Calculated properties

formula	case	method	nearest-neighbor distance averaged over all atoms [Å]	thickness d from the bottommost to the topmost atom [Å]	nearest-neighbour separation between a substitutional atom and the host film [Å]
Ba1 P1 Pd1	(11$\bar{2}$0)-oriented film, about 8 Å thick (on the ordered crystal's own axes), with La for the outermost Ba	DFT (PBEsol)	2.601	6.224	3.097